Computed values

| Formula | Symmetry | Case | experiment | Method | Calculated E_g [eV] |
|---|---|---|---|---|---|
| orthorhombic silicon dioxide | Ima2 | +0.8% biaxial strain in the (001) plane | unstrained SiO2 (amorphous): band gap = 9.3 eV (photoconductivity) | HSE06@PBE | 7.42 |
| tetragonal PZT 50/50 | P4/mmm | - | - | PBE | 1.71 |
| monoclinic Al5BN3P3 | Cm | at 3 GPa | - | PBEsol | 0.00 |
| hexagonal AgO2Y | P6_3/mmc | -0.5% biaxial strain in the (11-20) plane | - | PBE | 2.63 |